bare Mo(110), reaction MoCl5 → MoCl4* + Cl* at a full inhibitor layer of CF3C2H4SH (bound by CF3C2H4SH → C3H4SF3* + ½ H2; 5.9 per nm²), 1.54 nm² cell
functional: r2SCAN+rVV10
remark: not checked against measurements; the top may be a constrained point on the way into the layer
ΔE‡ relative to the separated reactants: 4.31 eV

Si0.5Ge0.5(100) surface with each dimer's Si bearing OH and its Ge bearing H, on alternate sides of the dimer row, reaction Ge-H* + MoCl5 → Ge-MoCl4* + HCl at a full inhibitor layer of (dimethylamino)trimethylsilane (bound by SiMe3(NMe2) + H* → SiC3H9* + C2H7N; 3.3 per nm²), 1.22 nm² surface unit cell
functional: rev-vdW-DF2//r2SCAN+rVV10
remark: not checked against measurements; an electron may have moved between the precursor and the surface; from a constrained structure, not a true saddle; one random arrangement of the alloy
ΔE‡ relative to the separated reactants: 3.41 eV
reaction barrier from the adsorbed state: 4.10 eV
transition-state energy difference between the inhibited and uninhibited surfaces (inhibited − uninhibited, each at its best site): 4.03 eV